Q: What does rev-vdW-DF2 give for Cd on B's site in free-standing monolayer h-BN (remark: depends on the cell's size; a lower bound, as the guest's own compounds aren't counted; not checked against measurements)?
A: The formation energy E_f of the neutral defect in the B-rich limit, relative to hcp Cd is 8.15 eV and the formation energy E_f of the neutral defect in the N-rich limit, relative to hcp Cd is 5.60 eV.

Q: What does PBEsol on r²SCAN+rVV10 geometries give for a freestanding ZrO2 membrane with (011) faces and 8 cation layers, derived from the polar oIII polymorph (Pca2_1) (polar axis c, with 1 H2O taken up on each face per 38 Å² cell) (remark: not checked against measurements)?
A: The total energy of the corresponding bulk phase relative to the bulk m-phase (P21/c) is 52.3 meV per cation.

Q: What does PBEsol ΔSCF on r²SCAN+rVV10 geometries give for a Cl atom (in Cl3HTa; bonded to Ta; Cl-Ta 2.35 Å; one of 2 alike) of the adsorbed product of the step O-TaCl4* + SiH4 → O-TaHCl3* + SiH3Cl (earlier: TaCl5 binds at O-H and loses Cl as HCl) on SiO2(101) (α-cristobalite, single SiOH: 4.9 nm⁻²) (coverage 0.61 per nm²) (remark: its lab check passed, but had no case like this; the product may have lower forms)?
A: The binding energy E_b of the chlorine 2p3/2 level with respect to the vacuum level of the surface without adsorbates (calibrated to one measured line) is 204.92 eV.

Q: What does harmonic transition-state theory on rev-vdW-DF2 give for the reaction Ti(CH3CH(CH3)O)2(NH3)* → Ti(CH3CH(CH3)O)(NH3)* + CH3CH(CH3)O* on N/Ti-terminated TiN(100) (remark: this method missed its lab check on barriers)?
A: The log10 k_fwd (s⁻¹) at 200 °C is -3.3, the log10 k_fwd (s⁻¹) at 300 °C is -0.6, the log10 k_fwd (s⁻¹) at 400 °C is 1.3 and the log10 of the backward rate constant in site⁻¹ s⁻¹ at 300 °C and unit coverages is 11.3.

Q: What does rev-vdW-DF2 give for the reaction TiBr* → Ti* + Br* on Si-terminated C54-TiSi2(111) precovered with 8.8 Si per nm² (1.36 nm² cell) (remark: this method puts whole depositions too far uphill)?
A: The reaction energy at infinite separation of the adsorbed species is 0.82 eV.

Q: What does r²SCAN give for Va_Si⁰ in NiSi (nickel monosilicide) (space group Pnma) (remark: not checked against measurements)?
A: The formation energy referenced to bulk Si is 1.65 eV.

Q: What does ωB97M-V//ωB97X-D3(BJ) give for gaseous SnEt3Cl (name: chlorotriethyltin)?
A: The Sn 5p AO contribution to the excess-electron MO (optimized anion) is 42 %, the Sn 5s AO contribution to the excess-electron MO (optimized anion) is 18 %, the C 2p AO contribution to the excess-electron MO (optimized anion) is 14 %, the Cl 3p AO contribution to the excess-electron MO (optimized anion) is 14 % and the r_rms of the extra electron's orbital in the relaxed anion is 2.2 Å.

Task: estimate the harmonic transition-state theory on RPBE//rev-vdW-DF2 result for the reaction Rh(EtCp)(chd)* → Rh(cyclo[CH2CHCHCHCHCH])(EtCp)* + H* on Rh(111) (chd: 1,3-cyclohexadiene) (remark: the reactant is unbound in this method, so this means little).
Answer: log10 k_fwd (s⁻¹) at 200 °C 7.7, log10 k_fwd (s⁻¹) at 300 °C 8.6 and log10 k_fwd (s⁻¹) at 400 °C 9.3

Q: What does RPBE//r²SCAN+rVV10 give for the etch step (*Si)(*SiH)2SiH + NH3(g) → (*Si)(*SiH)SiH(NH2) + *SiH2 (NH3 breaking the Si-Si chain bond) on hydrogen-terminated silicon (110) with one Si-H bond per top-layer atom (1.25 nm² cell) (remark: not checked against measurements)?
A: The reactant adsorption energy (negative if bound) is 0.06 eV and the product energy relative to the separated reactants is 1.22 eV.

Q: What does transition-state theory on rev-vdW-DF2//r²SCAN+rVV10 give for the reaction SiH3Cl(g) → SiH3* + Cl* (dissociative adsorption) at the two atoms of one dimer (bare Ge and bare Ge) on otherwise H-covered Ge(001)-2×1 (2.56 nm² cell) (remark: r2SCAN+rVV10 missed its lab check on barriers)?
A: The log10 of the reaction rate per free site in s⁻¹ from the gas at 1 Torr and 300 °C is 0.4, the log10 of the reaction rate per free site in s⁻¹ from the gas at 1 Torr and 400 °C is 0.7, the log10 of the reaction rate per free site in s⁻¹ from the gas at 1 Torr and 500 °C is 0.9, the base-10 logarithm of the rate constant (s⁻¹) at 300 °C, with the adsorbed state as the initial state is 7.8, the base-10 logarithm of the rate constant (s⁻¹) at 400 °C, with the adsorbed state as the initial state is 8.4 and the base-10 logarithm of the rate constant (s⁻¹) at 500 °C, with the adsorbed state as the initial state is 8.8.

Task: estimate the HSE06+D3(BJ)//r²SCAN+rVV10 result for monolayer WSe2 with an adsorbed Ag_6 cluster (unreacted with the surface) (remark: the same calculation in r2SCAN+rVV10 missed its lab check; the flat form isn't level).
Answer: energy of the heaped or upright form less the flat-lying form -0.17 eV

Task: estimate the r²SCAN result for an O atom (bonded to 3 In and 1 Zn; 3.64 Å from the defect) at an O vacancy (charge +2; the missing O was bonded to 3 In; nearest metals In at 2.2 Å, In at 2.2 Å, In at 2.8 Å, In at 3.3 Å and In at 3.6 Å) in amorphous In-Zn oxide (In:Zn = 2:1) (remark: not checked against measurements; a learned potential made the glass; includes a lasting rearrangement of the glass; without the cell's charged background, about 0.2 eV higher per unit of positive charge; with the core hole its sign may differ).
Answer: initial-state O 1s core-level shift (CLS) from the mean O binding energy in the defect-free film 0.55 eV and O 1s binding energy shift in the initial-state approximation, relative to the same atom without the defect 0.31 eV